DFT results

(110)-oriented RuCuZn2 surface (Fm-3m, No. 225), 4.2 Å film by HSE06 => DOS within ~0.2 eV of E_F 0.429 states/eV per atom
(110)-oriented Ta5Ru surface (P4/mmm, No. 123), 6.8 Å film by r2SCAN+SOC => DOS within ~0.2 eV of E_F 1.208 states/eV per atom
ScAu5 (P-62m, No. 189) by r2SCAN => DOS within ~0.2 eV of E_F 0.489 states/eV per atom
Au2Ga5, (001) thin film, about 10 Å thick (on the ordered crystal's own axes) by PBEsol => DOS within ~0.2 eV of E_F 0.331 states/eV per atom
(110)-oriented RuCo2Al surface (Fm-3m, No. 225), 8.2 Å film by TASK => DOS within ~0.2 eV of E_F 0.599 states/eV per atom, spin polarization near E_F -35.35 %, highest spin magnetic moment among all atomic sites 1.757 μ_B
Hf2TaS4Se2 (C2/m, No. 12), 2D sheet, 1 layer by SCAN+rVV10 => DOS within ~0.2 eV of E_F 0.334 states/eV per atom
(0001)-oriented WCuAl surface (P3_112, No. 151), 8.5 Å film by r2SCAN+SOC => DOS within ~0.2 eV of E_F 0.638 states/eV per atom
(11-20)-oriented La2Pd2SiAs surface (P-6m2, No. 187), 4.3 Å film by PBEsol => DOS within ~0.2 eV of E_F 0.759 states/eV per atom
(11-20)-oriented TaNbInC surface (P-6m2, No. 187), 6.3 Å film by r2SCAN+SOC => DOS within ~0.2 eV of E_F 0.513 states/eV per atom
Y2Pd2Ga (P4/mbm, No. 127) by HSE06 (remark: doubtful) => DOS within ~0.2 eV of E_F 0.344 states/eV per atom
(110)-oriented TaNb2Mo3 surface (P4/mmm, No. 123), 6.8 Å film by HSE06 => DOS within ~0.2 eV of E_F 0.911 states/eV per atom
Ni6Zn2Ge, (10-10) film, about 12 Å thick (on the ordered crystal's own axes), with Au for the outermost Ni by r2SCAN => DOS within ~0.2 eV of E_F 0.644 states/eV per atom
(101)-oriented Nb4Mo surface (I4/m, No. 87), 8.8 Å film by TASK => DOS within ~0.2 eV of E_F 0.972 states/eV per atom
(110)-oriented Sc2RhPd surface (P4/mmm, No. 123), 11.3 Å film by WC => DOS within ~0.2 eV of E_F 0.630 states/eV per atom
(100)-oriented Zr3SiO surface (Cmcm, No. 63), 7.0 Å film by HSE06 => DOS within ~0.2 eV of E_F 0.482 states/eV per atom
Ti2RhNiSb2 (R3m, No. 160) by LDA => DOS within ~0.2 eV of E_F 0.947 states/eV per atom
(11-20)-oriented Mg2Ni3In surface (P6_3/mmc, No. 194), 7.6 Å film by LDA => DOS within ~0.2 eV of E_F 0.655 states/eV per atom
ScAuAgGa, (110) thin film, about 9 Å thick, with Zn for the outermost Ag by PBEsol => DOS within ~0.2 eV of E_F 0.498 states/eV per atom
LaTa2Fe3 (P4/mmm, No. 123) by PBEsol => DOS within ~0.2 eV of E_F 0.805 states/eV per atom, G_H 61.56 GPa, isotropic Young's modulus in the Voigt–Reuss–Hill (VRH) scheme 164.4 GPa, C11 311.9 GPa, C12 111.6 GPa, C13 87.62 GPa
TiVC2, (11-20) film, about 7 Å thick (on the ordered crystal's own axes), with Ta for the outermost V by PBEsol => DOS within ~0.2 eV of E_F 0.436 states/eV per atom
Fe2Al, (0001) thin film, about 10 Å thick ({111} on the underlying cubic axes), with Co for the outermost Fe by optB86b-vdW => DOS within ~0.2 eV of E_F 0.911 states/eV per atom, spin polarization near E_F -49.91 %, highest spin magnetic moment among all atomic sites 2.100 μ_B
(010)-oriented Sc2CoSiGe surface (C2/m, No. 12), 3.9 Å film by GAM => DOS within ~0.2 eV of E_F 0.920 states/eV per atom
(10-10)-oriented YAu2In surface (P6_3/mmc, No. 194), 12.2 Å film by LDA (remark: doubtful) => DOS within ~0.2 eV of E_F 0.556 states/eV per atom
HfZrTaS6 (P312, No. 149), 2D sheet, 1 layer by TM => DOS within ~0.2 eV of E_F 0.428 states/eV per atom
MgNi2Al (Fm-3m, No. 225) by HSE06 => DOS within ~0.2 eV of E_F 0.405 states/eV per atom, mean magnitude of the group velocity on the Fermi surface 8.061 10⁵ m/s
(001)-oriented ZrIr2 surface (I4_1/amd, No. 141), 6.2 Å film by PBEsol => DOS within ~0.2 eV of E_F 1.110 states/eV per atom
(10-10)-oriented MoCo5 surface (P-62m, No. 189), 15.1 Å film by vdW-DF2 => DOS within ~0.2 eV of E_F 1.336 states/eV per atom, spin polarization near E_F -32.66 %, highest spin magnetic moment among all atomic sites 1.393 μ_B
(100)-oriented Cu8Sn surface (I4/mmm, No. 139), 7.8 Å film by MS-B86bl (remark: doubtful) => DOS within ~0.2 eV of E_F 0.332 states/eV per atom
Au5In2Sb2 (P-3m1), (11-20) surface, 4.1 Å film by PBEsol => DOS within ~0.2 eV of E_F 0.424 states/eV per atom
(11-20)-oriented ScZrCu4Ga2 surface (P-6m2, No. 187), 4.2 Å film by LDA => DOS within ~0.2 eV of E_F 0.640 states/eV per atom
(100)-oriented PtNi4Cu4 surface (I4/mmm, No. 139), 7.6 Å film by HSE06 => DOS within ~0.2 eV of E_F 0.268 states/eV per atom, spin polarization near E_F -4.47 %, highest spin magnetic moment among all atomic sites 1.039 μ_B
CaIn2Ir4Sn4, (001) film, about 14 Å thick (on the ordered crystal's own axes) by LDA => DOS within ~0.2 eV of E_F 0.442 states/eV per atom